DFT results

Within DD-PBE0 on HSE06 geometries, Hg at a substitutional site in diamond-cubic germanium (at the measured lattice, charge 0, spin 1, about C3v symmetry, nucleus: Ge with 3 Ge at 2.42 to 2.44 Å and 1 Hg at 2.57 Å, 2.57 Å from the atom with the most spin, mean of 3 alike) (remark: the ground state is unsure; probably depends on the cell's size; sensitive to the k-mesh; the isotropic part lacks core polarization) is found to have an isotropic ⁷³Ge hyperfine coupling a of -8.96 MHz and an axial ⁷³Ge hyperfine coupling b (A∥ = a + 2b) of -3.86 MHz.
Within optB88-vdW on rev-vdW-DF2 geometries, an ordered monolayer of the phosphonic acid C6H2F5O3P (R-PO(OH)2 → RPO3H* + H*, R = pentafluorophenyl, H* on a surface anion) on bare SnO2(110) in the rutile structure (2.33 molecules per nm², 1 per cell) (remark: this kind of calculation missed its lab check; sensitive to the slab's thickness; such changes were mostly too negative; protons moved, so the layer isn't quite the equation's product) is found to have a change in work function on coating (the step in the vacuum level, with no band bending) of -0.01 eV.
Within HSE06-D3(BJ)//r²SCAN+rVV10 with a ωB97M-V cluster correction, the etch step (*O)3Si(OH) + HF(g) + NH3(g) → (*O)3SiF + H2O(g) + NH3(g) (HF replacing OH, with NH3 as the proton's relay) on a-SiO2 slab carrying 1.4 free OH per nm² of surface (at the Si that starts bonded to O at 1.62, O at 1.64, O at 1.64 and O at 1.66 Å, whose 1.62 Å bond breaks, 1.45 nm² cell) (remark: r2SCAN+rVV10 missed its lab check on barriers; a higher saddle may lie on the way; a lower path may exist; one patch of a glass that a learned potential made; one site of one small amorphous model; other bonds change too; the barrier may be largely the molecule's release from another site; the saddle covers only part of the step; the surface is metastable, as it has a lower form) is found to have an activation barrier (from the adsorbed state) of 1.36 eV, a transition-state energy (relative to the separated reactants) of -0.64 eV and an overall barrier (largest rise from any state to a later one, desorption included) of 2.26 eV.
Within transition-state theory on HSE06-D3(BJ)//r²SCAN+rVV10, the reaction N-H* + Al(iBu)3 → N-Al(iBu)2* + isobutane (first ligand exchange) on β-Si3N4(0001) with respective NH2 and NH surface densities of 6.0 and 6.0 nm⁻² (1.50 nm² cell) (remark: r2SCAN+rVV10 missed its lab check on barriers) is found to have a log10 of the rate constant of crossing the barrier in s⁻¹ (from the adsorbed state, 100 °C) of -4.1, a log10 of the rate constant of crossing the barrier in s⁻¹ (from the adsorbed state, 200 °C) of -0.6, a log10 of the rate constant of crossing the barrier in s⁻¹ (from the adsorbed state, 300 °C) of 1.7 and a log10 of the rate constant of crossing the barrier in s⁻¹ (from the adsorbed state, 400 °C) of 3.3.
Within transition-state theory with Eckart tunneling on PW6B95-D3(BJ)//ωB97X-D3(BJ), the gas-phase oxidative addition Ru(chd)(CO)2 + HF → RuH(chd)F(CO)2 (chd: 1,3-cyclohexadiene) (remark: the same calculation in ωB97M-V missed its lab check on rates; may be far slower at low pressure) is found to have a log10 of the rate constant in cm³ molecule⁻¹ s⁻¹ (100 °C, high-pressure limit) of -25.8, a log10 of the rate constant in cm³ molecule⁻¹ s⁻¹ (200 °C, high-pressure limit) of -23.2, a log10 of the rate constant in cm³ molecule⁻¹ s⁻¹ (300 °C, high-pressure limit) of -21.4 and a log10 of the rate constant in cm³ molecule⁻¹ s⁻¹ (400 °C, high-pressure limit) of -20.1.
Within ωB97M-V/SMD//B3LYP-D4, HF attack on an In(OH)2(H2O)-AsH2 cluster representing InAs with In–As bond rupture in aqueous medium (1 further explicit water, etchant at 1 mol/L, a path on which the metal first binds the new group) (remark: this method missed its lab check; the change with temperature is unreliable; the metal has fewer neighbors than in many solids, so may react far more easily than its film; the metal may hold too few waters; ωB97M-V's barriers on metals are below measured ones) is found to have a Gibbs energy barrier at 80 °C (largest rise from the reactants or any minimum reached first) of 104.0 kJ/mol and a log10 of the Eyring rate per bond in s⁻¹ (80 °C, 1 mol/L of etchant) of -2.5.
Within one-shot HSE06 on r²SCAN+rVV10 orbitals and geometries, a free-standing 6-cation-layer film of hexagonal P-3m1 La2O3 with (01-11) faces (indexed on a 3.9 × 3.9 × 6.1 Å cell, 2×1 cell, with 8 H2O taken up on each face per 55 Å² cell) (remark: not checked against measurements; some molecules are loosely bound and turn easily; sensitive to the arrangement of H; the k-mesh can miss a band edge) is found to have an ionisation energy (mean of both faces) of 5.92 eV, an electron affinity (mean of both faces) of 0.89 eV and a calculated band gap (counting any surface states) of 5.0 eV.
Within transition-state theory on RPBE//r²SCAN+rVV10, the reaction SiHCl3(g) → SiHCl2* + Cl* (dissociative adsorption; SiHCl2 goes to the Ge atom and Cl to the Sn atom) at the two atoms of one dimer (bare Ge and bare Sn) on otherwise H-covered Ge(001)-2×1 (2.56 nm² cell) (remark: r2SCAN+rVV10 missed its lab check on barriers) is found to have a log10 of the rate of crossing the barrier in s⁻¹ (from the gas at 1 Torr, per free site, 300 °C) of -7.3, a log10 of the rate of crossing the barrier in s⁻¹ (from the gas at 1 Torr, per free site, 400 °C) of -6.0 and a log10 of the rate of crossing the barrier in s⁻¹ (from the gas at 1 Torr, per free site, 500 °C) of -5.1.